Computed values

BaAuSi in P213
functional: DFT-r2SCAN
magnetic moment: 0.00 μB/atom

calcium nickel oxide Ca2Ni3O8 in C2/m, #12
functional: r²SCAN+rVV10
magnetic moment: 0.00 μB/atom

Zr8C3N2 in R-3m, #166
functional: DFT-r2SCAN
magnetic moment: 0.00 μB/atom

TiTaSbO6 in Cc, #9
functional: r²SCANh
magnetic moment: 0.00 μB/atom

potassium arsenide (K3As) in P6_3cm, #185
functional: r²SCAN+rVV10
magnetic moment: 0.00 μB/atom

thulium indium carbide Tm3InC in Pm-3m, #221
functional: DFT-r2SCAN
remark: 4f moments left out
magnetic moment: 0.00 μB/atom

Co2Ga3 in P-3m1
functional: DFT-r2SCAN
remark: the magnetic order is undecided
magnetic moment: 0.27 μB/atom

CuAlSnSe4 in I-4
functional: r²SCANh
magnetic moment: 0.00 μB/atom

titanium tin oxide Ti3SnO8 in Immm, #71
functional: r²SCAN+rVV10
magnetic moment: 0.00 μB/atom

thallium lead selenide TlPb3Se4 in Pm-3m, #221
functional: r²SCAN+rVV10
magnetic moment: 0.00 μB/atom

nickel germanide Ni5Ge in Cmme, #67
functional: DFT-r2SCAN
magnetic moment: 0.00 μB/atom

bromine nitrate (NO3Br) in P2_12_12_1, #19
functional: HSE06+D3
magnetic moment: 0.00 μB/atom

scandium vanadium oxide ScV2O6 in P2_1/c, #14
functional: r²SCAN+U
remark: the magnetic order is undecided
magnetic moment: 0.11 μB/atom

LiCrGeO4 in Imma
functional: DFT-r2SCAN
magnetic moment: 0.00 μB/atom

nickel tin fluoride NiSnF4 in C2/c, #15
functional: r²SCAN+U
magnetic moment: 0.00 μB/atom

FeCo3Al2 intermetallic in P-3m1, #164
functional: r²SCAN+rVV10
magnetic moment: 0.85 μB/atom

Bi3Sb2Te2 in C2/m, #12
functional: r²SCAN+rVV10
magnetic moment: 0.00 μB/atom

bismuth copper selenide BiCu3Se4 in R3m, #160
functional: DFT-HSE06
magnetic moment: 0.00 μB/atom

strontium scandium oxide Sr3Sc4O9 in R3, #146
functional: r²SCAN0
magnetic moment: 0.00 μB/atom

zirconium niobium aluminum carbide ZrNb3Al2C2 in P3m1, #156
functional: DFT-r2SCAN
magnetic moment: 0.00 μB/atom

Mg3Ag5 in Cmmm
functional: DFT-r2SCAN
magnetic moment: 0.00 μB/atom

lithium barium magnesium germanide Li2BaMg2Ge2 in R-3m, #166
functional: r²SCAN+rVV10
magnetic moment: 0.00 μB/atom

TaBe intermetallic in Cmcm, #63
functional: DFT-r2SCAN
magnetic moment: 0.00 μB/atom

Y3Pd2 in R-3
functional: r²SCAN+rVV10
magnetic moment: 0.00 μB/atom

CuAlGeSe4 in I-4
functional: r²SCAN+rVV10
magnetic moment: 0.00 μB/atom

HfSiO4 in I41/amd
functional: DFT-r2SCAN
magnetic moment: 0.00 μB/atom

Sr2Cu2ZrS5 in C2/m
functional: DFT-r2SCAN
magnetic moment: 0.00 μB/atom

magnesium silicide MgSi23 in Pm-3n, #223
functional: DFT-r2SCAN
magnetic moment: 0.00 μB/atom

InSb4Te7 in P-3m1, #164
functional: optB86b-vdW
magnetic moment: 0.00 μB/atom

ThCr2Si2C in P4/mmm, #123
functional: DFT-r2SCAN
remark: the magnetic order is undecided
magnetic moment: 0.00 μB/atom

lithium lanthanum iron oxide Li3La7Fe2O16 in Cm, #8
functional: DFT-r2SCAN
magnetic moment: 0.00 μB/atom

neodymium thulium oxide Nd3TmO6 in R-3, #148
functional: DFT-r2SCAN
remark: 4f moments left out
magnetic moment: 0.00 μB/atom